Calculated properties

tetragonal Ba₄OF₆ [P4₂/nmc, tetragonal] | DFT (r2SCAN) | K0: 57 GPa